DFT results

We ran PBEsol+U on a lutetium-on-gadolinium substitution (LuGd) in RbGd2CuS4 (space group Cmcm) (doped with 25% lutetium) and found that its total magnetic moment per cell is 21 Bohr magnetons and its largest local spin magnetic moment μ_spin is 6.867 Bohr magnetons.
When a lithium-on-aluminum substitution (LiAl) (next to 1 C and 3 N) in Al8C3N4 (space group R-3m) (substitution level 1/24) is calculated with HSE06 (remark: doubtful: it includes the strain energy of another functional's geometry), the substitutional energy is 3.64 eV.
When NbW2Rh3Al6 (space group Cmmm) is calculated with r2SCAN, the average DOS within approximately ±0.4 eV of the Fermi level is 0.462 states/eV per atom, the isotropic shear modulus μ (Hill approximation) is 77.14 GPa, the Hill Young's modulus EH is 203.8 GPa, the E_mix (ref. NbRhAl2 and WRhAl2, both P4/mmm) is -6.445 meV per atom, the ν_VRH is 0.321 and the polycrystalline longitudinal elastic wave velocity vl is 5.738 km/s.
When a cadmium-on-gold substitution (CdAu) (4-fold site) in Ca2PdAu3Ga4 (space group C222) (substitution level 1/9) is calculated with PBEsol, the average DOS within approximately ±0.4 eV of the Fermi level is 0.423 states/eV per atom.